First-principles data

Calculations on Cs3RbSn4Bi2Sb2 (Cm) (superlattice period 1 + 1) with r2SCAN-L (remark: doubtful: the gap is so narrow that the bands may be inverted) yield a me* of 0.32 m0.

Calculations on delafossite AgInO2 with DFT-PBEsol (remark: doubtful: the gap is so narrow that the bands may be inverted) yield a me* of 0.30 m0.